DFT results

| Formula | Space group | Theory | Refractive index at long wavelengths | Electronic permittivity | Refractive index at 589 nm | Birefringence at long wavelengths | Birefringence at 589 nm | Abbe number |
|---|---|---|---|---|---|---|---|---|
| rhombohedral SrNi2V2O8 | R-3 | r²SCAN+U shifted to the HSE06 gap | 2.11 | 4.44 | 2.17 | 0.031 | 0.027 | 23 |